Computed values

Calculations on Sc2SiZn3 (Fmmm) with DFT-r2SCAN yield an a of 6.511 Å, a cell length b of 8.449 Å, a c lattice constant of 14.61 Å, a density ρ of 5.192 g cm⁻³ and a ⟨dNN⟩ of 2.593 Å.